First-principles data

Boltzmann equation in PET-MAD, on a structure that the potential relaxed and DFT didn't predicts that BaTa2Se3S (Pbcm) (temperature: 300) has a directionally averaged lattice contribution to the thermal conductivity at 300 K (MLFF + BTE) of 3.66 W/(m·K), a largest eigenvalue of the κ_l tensor at 300 K (MLIP + BTE) of 5.11 W/(m·K), a lattice thermal conductivity along the least conductive direction at 300 K (BTE, machine-learned potential) of 2.15 W/(m·K), a lattice thermal conductivity anisotropy ratio κ_max/κ_min at 300 K (BTE, machine-learned potential) of 2.37, a directionally averaged lattice thermal conductivity κ_L of the isotopically pure crystal at 300 K from the phonon BTE with an ML potential of 3.72 W/(m·K) and a phonon ⟨Γ/ω⟩ at 300 K (MLIP, BTE) of 0.84 %.

Boltzmann equation in PET-MAD, on a structure that the potential relaxed and DFT didn't gives K5Na2LiSi8 (P21) (temperature: 300) a directionally averaged lattice contribution to the thermal conductivity at 300 K (MLFF + BTE) of 0.40 W/(m·K), a largest eigenvalue of the κ_l tensor at 300 K (MLIP + BTE) of 0.48 W/(m·K), a lattice thermal conductivity along the least conductive direction at 300 K (BTE, machine-learned potential) of 0.34 W/(m·K), a lattice thermal conductivity anisotropy ratio κ_max/κ_min at 300 K (BTE, machine-learned potential) of 1.42, a directionally averaged lattice thermal conductivity κ_L of the isotopically pure crystal at 300 K from the phonon BTE with an ML potential of 0.40 W/(m·K) and a phonon ⟨Γ/ω⟩ at 300 K (MLIP, BTE) of 5.80 %.

Boltzmann equation in PET-OMat, on a structure that the potential relaxed and DFT didn't gives NiAu2O4 (R-3m) (temperature: 300, grain: 50) a directionally averaged lattice contribution to the thermal conductivity at 300 K (MLFF + BTE) of 3.53 W/(m·K), a largest eigenvalue of the κ_l tensor at 300 K (MLIP + BTE) of 4.36 W/(m·K), a lattice thermal conductivity along the least conductive direction at 300 K (BTE, machine-learned potential) of 1.89 W/(m·K), a lattice thermal conductivity anisotropy ratio κ_max/κ_min at 300 K (BTE, machine-learned potential) of 2.31, a directionally averaged lattice thermal conductivity κ_L of the isotopically pure crystal at 300 K from the phonon BTE with an ML potential of 3.55 W/(m·K) and a phonon ⟨Γ/ω⟩ at 300 K (MLIP, BTE) of 2.46 %.

Boltzmann equation in PET-MAD, on a structure that the potential relaxed and DFT didn't gives Cs5SiAs3 (P-62m) (temperature: 300) a directionally averaged lattice contribution to the thermal conductivity at 300 K (MLFF + BTE) of 0.42 W/(m·K), a largest eigenvalue of the κ_l tensor at 300 K (MLIP + BTE) of 0.61 W/(m·K), a lattice thermal conductivity along the least conductive direction at 300 K (BTE, machine-learned potential) of 0.33 W/(m·K), a lattice thermal conductivity anisotropy ratio κ_max/κ_min at 300 K (BTE, machine-learned potential) of 1.82, a directionally averaged lattice thermal conductivity κ_L of the isotopically pure crystal at 300 K from the phonon BTE with an ML potential of 0.43 W/(m·K) and a phonon ⟨Γ/ω⟩ at 300 K (MLIP, BTE) of 6.35 %.

Boltzmann equation in PET-MAD, on a structure that the potential relaxed and DFT didn't gives chalcopyrite CuBS2 (temperature: 300) a directionally averaged lattice contribution to the thermal conductivity at 300 K (MLFF + BTE) of 10.38 W/(m·K), a largest eigenvalue of the κ_l tensor at 300 K (MLIP + BTE) of 11.58 W/(m·K), a lattice thermal conductivity along the least conductive direction at 300 K (BTE, machine-learned potential) of 9.79 W/(m·K), a lattice thermal conductivity anisotropy ratio κ_max/κ_min at 300 K (BTE, machine-learned potential) of 1.18, a directionally averaged lattice thermal conductivity κ_L of the isotopically pure crystal at 300 K from the phonon BTE with an ML potential of 10.54 W/(m·K) and a phonon ⟨Γ/ω⟩ at 300 K (MLIP, BTE) of 1.61 %.

Boltzmann equation in PET-MAD, on a structure that the potential relaxed and DFT didn't gives CuB6Se2 (C2/c) (temperature: 300) a directionally averaged lattice contribution to the thermal conductivity at 300 K (MLFF + BTE) of 3.26 W/(m·K), a directionally averaged lattice thermal conductivity κ_L of the isotopically pure crystal at 300 K from the phonon BTE with an ML potential of 4.32 W/(m·K), a phonon ⟨Γ/ω⟩ at 300 K (MLIP, BTE) of 1.97 %, a κ_C/(κ_P + κ_C) at 300 K (phonon BTE, ML potential) of 8.04 %, a MLIP-BTE ratio of four-phonon to total scattering for heat-conducting modes at T = 300 K of 4.3 % and a thermal-conductivity-weighted median phonon mean free path at 300 K from the BTE with a machine-learning interatomic potential of 10.8 nm.

Boltzmann equation in PET-MAD, on a structure that the potential relaxed and DFT didn't predicts that Ba2WO5 (Pnma) (temperature: 300) has a directionally averaged lattice contribution to the thermal conductivity at 300 K (MLFF + BTE) of 1.71 W/(m·K), a largest eigenvalue of the κ_l tensor at 300 K (MLIP + BTE) of 2.42 W/(m·K), a lattice thermal conductivity along the least conductive direction at 300 K (BTE, machine-learned potential) of 1.31 W/(m·K), a lattice thermal conductivity anisotropy ratio κ_max/κ_min at 300 K (BTE, machine-learned potential) of 1.84, a directionally averaged lattice thermal conductivity κ_L of the isotopically pure crystal at 300 K from the phonon BTE with an ML potential of 1.71 W/(m·K) and a phonon ⟨Γ/ω⟩ at 300 K (MLIP, BTE) of 3.57 %.

Boltzmann equation in PET-MAD, on a structure that the potential relaxed and DFT didn't predicts that Al2Zr2GeB2O12 (C2) (temperature: 300) has a directionally averaged lattice contribution to the thermal conductivity at 300 K (MLFF + BTE) of 8.55 W/(m·K), a largest eigenvalue of the κ_l tensor at 300 K (MLIP + BTE) of 10.20 W/(m·K), a lattice thermal conductivity along the least conductive direction at 300 K (BTE, machine-learned potential) of 7.25 W/(m·K), a lattice thermal conductivity anisotropy ratio κ_max/κ_min at 300 K (BTE, machine-learned potential) of 1.41, a directionally averaged lattice thermal conductivity κ_L of the isotopically pure crystal at 300 K from the phonon BTE with an ML potential of 8.68 W/(m·K) and a phonon ⟨Γ/ω⟩ at 300 K (MLIP, BTE) of 1.25 %.

Boltzmann equation in PET-MAD, on a structure that the potential relaxed and DFT didn't gives CuIn5S8 (F-43m) (temperature: 300) a directionally averaged lattice contribution to the thermal conductivity at 300 K (MLFF + BTE) of 3.19 W/(m·K), a largest eigenvalue of the κ_l tensor at 300 K (MLIP + BTE) of 3.19 W/(m·K), a lattice thermal conductivity along the least conductive direction at 300 K (BTE, machine-learned potential) of 3.19 W/(m·K), a lattice thermal conductivity anisotropy ratio κ_max/κ_min at 300 K (BTE, machine-learned potential) of 1.00, a directionally averaged lattice thermal conductivity κ_L of the isotopically pure crystal at 300 K from the phonon BTE with an ML potential of 3.20 W/(m·K) and a phonon ⟨Γ/ω⟩ at 300 K (MLIP, BTE) of 2.96 %.

Boltzmann equation in PET-MAD, on a structure that the potential relaxed and DFT didn't predicts that Sr3PbSc2Ga2O10 (P1) (temperature: 300) has a directionally averaged lattice contribution to the thermal conductivity at 300 K (MLFF + BTE) of 1.49 W/(m·K), a largest eigenvalue of the κ_l tensor at 300 K (MLIP + BTE) of 1.58 W/(m·K), a lattice thermal conductivity along the least conductive direction at 300 K (BTE, machine-learned potential) of 1.35 W/(m·K), a lattice thermal conductivity anisotropy ratio κ_max/κ_min at 300 K (BTE, machine-learned potential) of 1.17, a directionally averaged lattice thermal conductivity κ_L of the isotopically pure crystal at 300 K from the phonon BTE with an ML potential of 1.49 W/(m·K) and a phonon ⟨Γ/ω⟩ at 300 K (MLIP, BTE) of 4.96 %.

Boltzmann equation in PET-MAD, on a structure that the potential relaxed and DFT didn't predicts that TiGeO4 (I-4m2) (temperature: 300, grain: 20) has a directionally averaged lattice contribution to the thermal conductivity at 300 K (MLFF + BTE) of 18.63 W/(m·K), a largest eigenvalue of the κ_l tensor at 300 K (MLIP + BTE) of 19.66 W/(m·K), a lattice thermal conductivity along the least conductive direction at 300 K (BTE, machine-learned potential) of 16.58 W/(m·K), a lattice thermal conductivity anisotropy ratio κ_max/κ_min at 300 K (BTE, machine-learned potential) of 1.19, a directionally averaged lattice thermal conductivity κ_L of the isotopically pure crystal at 300 K from the phonon BTE with an ML potential of 18.91 W/(m·K) and a phonon ⟨Γ/ω⟩ at 300 K (MLIP, BTE) of 1.64 %.

Boltzmann equation in PET-MAD, on a structure that the potential relaxed and DFT didn't gives Ag3Cd3Ga11Te20 (R3) (temperature: 300) a directionally averaged lattice contribution to the thermal conductivity at 300 K (MLFF + BTE) of 0.21 W/(m·K), a largest eigenvalue of the κ_l tensor at 300 K (MLIP + BTE) of 0.25 W/(m·K), a lattice thermal conductivity along the least conductive direction at 300 K (BTE, machine-learned potential) of 0.19 W/(m·K), a lattice thermal conductivity anisotropy ratio κ_max/κ_min at 300 K (BTE, machine-learned potential) of 1.32, a directionally averaged lattice thermal conductivity κ_L of the isotopically pure crystal at 300 K from the phonon BTE with an ML potential of 0.21 W/(m·K) and a phonon ⟨Γ/ω⟩ at 300 K (MLIP, BTE) of 5.14 %.

Boltzmann equation in PET-OMat, on a structure that the potential relaxed and DFT didn't predicts that Mg3MnO4 (Cmmm) (temperature: 300) has a directionally averaged lattice contribution to the thermal conductivity at 300 K (MLFF + BTE) of 16.60 W/(m·K), a largest eigenvalue of the κ_l tensor at 300 K (MLIP + BTE) of 18.09 W/(m·K), a lattice thermal conductivity along the least conductive direction at 300 K (BTE, machine-learned potential) of 15.02 W/(m·K), a lattice thermal conductivity anisotropy ratio κ_max/κ_min at 300 K (BTE, machine-learned potential) of 1.20, a directionally averaged lattice thermal conductivity κ_L of the isotopically pure crystal at 300 K from the phonon BTE with an ML potential of 17.03 W/(m·K) and a phonon ⟨Γ/ω⟩ at 300 K (MLIP, BTE) of 1.60 %.

Boltzmann equation in PET-MAD, on a structure that the potential relaxed and DFT didn't predicts that Zn3P2O8 (C2/c) (temperature: 300) has a directionally averaged lattice contribution to the thermal conductivity at 300 K (MLFF + BTE) of 1.91 W/(m·K), a largest eigenvalue of the κ_l tensor at 300 K (MLIP + BTE) of 2.19 W/(m·K), a lattice thermal conductivity along the least conductive direction at 300 K (BTE, machine-learned potential) of 1.44 W/(m·K), a lattice thermal conductivity anisotropy ratio κ_max/κ_min at 300 K (BTE, machine-learned potential) of 1.52, a directionally averaged lattice thermal conductivity κ_L of the isotopically pure crystal at 300 K from the phonon BTE with an ML potential of 1.92 W/(m·K) and a phonon ⟨Γ/ω⟩ at 300 K (MLIP, BTE) of 3.48 %.

Boltzmann equation in PET-MAD, on a structure that the potential relaxed and DFT didn't predicts that Ba3GaN3 (P63/m) (temperature: 300) has a directionally averaged lattice contribution to the thermal conductivity at 300 K (MLFF + BTE) of 2.26 W/(m·K), a largest eigenvalue of the κ_l tensor at 300 K (MLIP + BTE) of 3.22 W/(m·K), a lattice thermal conductivity along the least conductive direction at 300 K (BTE, machine-learned potential) of 1.78 W/(m·K), a lattice thermal conductivity anisotropy ratio κ_max/κ_min at 300 K (BTE, machine-learned potential) of 1.81, a directionally averaged lattice thermal conductivity κ_L of the isotopically pure crystal at 300 K from the phonon BTE with an ML potential of 2.27 W/(m·K) and a phonon ⟨Γ/ω⟩ at 300 K (MLIP, BTE) of 3.41 %.

Boltzmann equation in PET-MAD, on a structure that the potential relaxed and DFT didn't gives Ga3Al5O12 (P1) (temperature: 300) a directionally averaged lattice contribution to the thermal conductivity at 300 K (MLFF + BTE) of 18.02 W/(m·K), a largest eigenvalue of the κ_l tensor at 300 K (MLIP + BTE) of 21.15 W/(m·K), a lattice thermal conductivity along the least conductive direction at 300 K (BTE, machine-learned potential) of 14.80 W/(m·K), a lattice thermal conductivity anisotropy ratio κ_max/κ_min at 300 K (BTE, machine-learned potential) of 1.43, a directionally averaged lattice thermal conductivity κ_L of the isotopically pure crystal at 300 K from the phonon BTE with an ML potential of 18.20 W/(m·K) and a phonon ⟨Γ/ω⟩ at 300 K (MLIP, BTE) of 0.94 %.